Computed values

| compound | space group | case | method | result |
|---|---|---|---|---|
| rock-salt ScS | Fm-3m | W substituting for Sc, 1 in 16 | vdW-DF3-opt1 | density of states within about 0.4 eV of the Fermi level 0.537 states/eV per atom |
| Ti5Ge3 | P63/mcm | - | optB88-vdW | density of states within about 0.4 eV of the Fermi level 0.782 states/eV per atom |
| Ti4Co7Ge6 | Im-3m | - | r2SCAN meta-GGA | density of states within about 0.4 eV of the Fermi level 0.734 states/eV per atom |
| HfSnS3Te | P3m1 | Cl substituting for S (site 1 of 3), 1 in 12 | r2SCAN+D3(BJ) | density of states within about 0.4 eV of the Fermi level 0.384 states/eV per atom |
| Hf5Ir3 | P6_3/mcm | hafnium-site zirconium (8-fold site), 1/20 substitution | r2SCAN meta-GGA | density of states within about 0.4 eV of the Fermi level 0.821 states/eV per atom |
| TaNb2WS8 | Pmm2 | sulfur-site antimony (next to 1 Nb and 2 Ta), 1/16 substitution | HSE06 hybrid DFT | density of states within about 0.4 eV of the Fermi level 0.336 states/eV per atom |
| Ca3La2 | R-3m | - | TM | density of states within about 0.4 eV of the Fermi level 1.367 states/eV per atom |
| boron carbide (B13C2) | - | boron-site gallium (next to 5 B and 1 C), 1/52 substitution | DFT-LDA | density of states within about 0.4 eV of the Fermi level 0.180 states/eV per atom |
| YSi2 | P6/mmm | yttrium-site scandium, 1/8 substitution | DFT-LDA | density of states within about 0.4 eV of the Fermi level 0.528 states/eV per atom |
| C15 NbCo2 | Fd-3m | Sb substituting for Nb, 1 in 8 | r2SCAN meta-GGA | density of states within about 0.4 eV of the Fermi level 1.367 states/eV per atom |
| HfPt6Ag | P4/mmm | neutral silver antisite on the hafnium site, 32-atom simulation cell | DFT (PBEsol) | density of states within about 0.4 eV of the Fermi level 0.832 states/eV per atom |
| fluorite-type NiSi2 | - | silicon-site manganese, 1/16 substitution | HSE06 hybrid DFT | density of states within about 0.4 eV of the Fermi level 0.173 states/eV per atom; spin polarisation near the Fermi level 5.76 %; net spin moment of the cell 4.616 μB; largest spin moment on one atom 4.057 μB |
| Ti2NbNi3Cu3Al3 | Imm2 | - | vdW-DF-cx | density of states within about 0.4 eV of the Fermi level 0.384 states/eV per atom |
| Y2Ge2Bi | P4/mbm | - | HSE12s | density of states within about 0.4 eV of the Fermi level 0.455 states/eV per atom |
| AgBF5 | P4/n | fluorine-site oxygen (2-fold site), 2.5% O doping | r2SCAN-L | density of states within about 0.4 eV of the Fermi level 0.223 states/eV per atom |
| Sc4Rh7Ge6 | Im-3m | - | HSE12s | density of states within about 0.4 eV of the Fermi level 0.335 states/eV per atom |